Calculated properties

NiAg₃Cu₂Al₈ in Pm, monoclinic by PBEsol → density 5.809 g/cm³, mean distance to the nearest neighbour 2.585 Å, lattice constant c 14.75 Å, β of the conventional cell 96.78 °, mean distance from Ag to its 12 nearest neighbours 2.799 Å, mean distance from Ni to its 12 nearest neighbours 2.708 Å
CaScTaIr₂, film with its surfaces parallel to the (100) planes, thickness ≈ 9 Å, Rh substituted for the outermost Ir by r2SCAN → calculated band gap 0.0 eV
InGaAl₂N₄ in I-42m, tetragonal, neutral missing Ga atom (v_Ga), 32-site supercell by DD-RSH-CAM (remark: doubtful) → calculated widest gap near the Fermi level 1.170 eV
ZrTiSe2Te2 in P2/m, sheet, 1 layer by r²SCAN+SOC (remark: doubtful: it includes the strain energy of another functional's geometry) → energy of formation -1.2 eV per atom
Ti₂Cr₂C₃N in R-3m, rhombohedral, neutral missing C atom (v_C) (next to 6 Cr), 32-site supercell by HSEsol → net spin moment of the cell 15.5 μB, largest spin moment on one atom 2.136 μB
LaCoC₂ (010) surface in Cc, monoclinic, film 5.4 angstroms in thickness by r²SCAN+rVV10 → calculated band gap 0.2 eV
CdZn3S2Se2 in Cm, (010) surface, 7.9 Å film by PET-OMat-S (machine-learned potential) → surface energy 0.3 J/m²
Cu7BiO12 in Im-3, neutral Cu vacancy (6-fold site), 40-atom cell, from the pure elements by r²SCAN+SOC (remark: doubtful: it includes the strain energy of another functional's geometry) → defect formation energy 3.5 eV
Rb2AgLiTe2 in P-4m2 by PET-MAD-S 1.6 (machine-learned potential) → shear modulus (Hill average) 11.64 GPa, Young's modulus (Hill average) 29.76 GPa, elastic constant C11 41.53 GPa, elastic constant C12 9.39 GPa, elastic constant C13 16.53 GPa, elastic constant C33 33.81 GPa
Mo3Al2C in P4132, Sn substituting for Al, 1 in 16 by AM05 (remark: doubtful: it includes the strain energy of another functional's geometry) → substitution energy 1.2 eV
copper thiophosphate in I-42m, tetragonal, Ge substituting for P (Ge_P), substituted fraction x = 1/4 by HSE06 (remark: doubtful: it includes the strain energy of another functional's geometry) → substitution energy 0.3 eV
Au₂Ag₃Zn₆ (100) surface in C2/m, monoclinic, film 18.7 angstroms in thickness by HSE06 → work function 4.3 eV
Ca₃Pd₄Bi₂ in C2/m, monoclinic by HSEsol+SOC → density of states within about 0.2 eV of the Fermi level 0.245 states/eV per atom
AuAl (0001) surface in P6₃/mcm, hexagonal, film 7.1 angstroms in thickness by optB88-vdW (remark: doubtful: it includes the strain energy of another functional's geometry) → surface energy 1.0 J/m²
neptunium diantimonide (110) surface in Cmce, orthorhombic, film 4.3 angstroms in thickness by PBEsol → work function 4.1 eV
SnGe₂ (100) surface in I-4m2, tetragonal, H-terminated 8.4 Å slab by PBEsol → electron affinity 4.0 eV
NbSi in P213, (001) surface, 7.5 Å film by optB88-vdW (remark: doubtful: it includes the strain energy of another functional's geometry) → surface energy 2.1 J/m²
SrZn₃ in Pmmn, orthorhombic by LDA → density of states within about 0.2 eV of the Fermi level 0.443 states/eV per atom
Hg₂Zn₅Se₇ in Imm2, orthorhombic, Al substituting for Hg (Al_Hg), substituted fraction x = 1/4 by PBEsol → substitution energy -0.3 eV
vacancy-ordered double perovskite cesium tellurium chloride (111) surface, film 18.1 angstroms in thickness by LDA (remark: doubtful: it includes the strain energy of another functional's geometry) → surface energy 0.1 J/m²
BaO₃ in Aea2, orthorhombic by PBEsol → energy of formation -1.4 eV per atom
Pd₅Zn (10-10) surface in P-62m, hexagonal, film 16.3 angstroms in thickness by r2SCAN → mean distance to the nearest neighbour 2.678 Å, distance between the film's outermost nuclei 15.04 Å, shortest distance between two atoms 2.596 Å
Ag₅Cu₆Al in Cm, monoclinic, neutral missing Ag atom (v_Ag) (next to 7 Ag and 6 Cu), 36-site supercell, all Δμ = 0 relative to the elemental phases by HSE06 (remark: doubtful: it includes the strain energy of another functional's geometry) → defect formation energy 1.0 eV
TaNbN (001) surface in P2₁/m, monoclinic, film 10.8 angstroms in thickness by HSE06 → work function 3.6 eV
GaAl₄PAs₄ in P1, triclinic, Sb substituting for As (Sb_As) (site 4 of 4), substituted fraction x = 1/12 by HSE06 → calculated widest gap near the Fermi level 1.993 eV, calculated gap between filled and empty levels 1.993 eV
Sr₅Bi₂O₂ in P4/mmm, tetragonal, Na substituting for Sr (Na_Sr) (14-fold site), substituted fraction x = 1/20 by PBEsol → substitution energy 2.0 eV
Sc₃Zn₄SnSi in P-6, hexagonal by r2SCAN → density of states within about 0.4 eV of the Fermi level 0.372 states/eV per atom, shear modulus (Hill average) 63.69 GPa, Young's modulus (Hill average) 155.5 GPa, energy of mixing from Sc3Zn4Si2 and Sc3Zn4Sn2 in the P-62m structure 5.581 meV/atom, Poisson's ratio (Hill average) 0.221, longitudinal speed of sound in a polycrystal 5.596 km/s
LaIrRhSnP (100) surface in P4/nmm, tetragonal, film 6.2 angstroms in thickness by HSE12 → density of states within about 0.2 eV of the Fermi level 0.294 states/eV per atom
IrAg₂Zn₈ in Immm, orthorhombic, Pt substituting for Ag (Pt_Ag), substituted fraction x = 1/8 by PET-OMAD-S (machine-learned potential) → substitution energy -1.3 eV
Sr₂MnTe₂F₂ in P-4m2, tetragonal, neutral missing Sr atom (v_Sr), 28-site supercell by PBEsol (remark: doubtful: the moment doesn't fit the electron count, so bands are partly filled on this k-mesh) → net spin moment of the cell 0.707 μB, largest spin moment on one atom 3.857 μB
V₄O₂H₇F in P1, triclinic by PBEsol → calculated band gap 0.0 eV
MgO in P3m1, H substituting for O (site 4 of 6), 1 in 24 by HSE06 → calculated gap between filled and empty levels 0.000 eV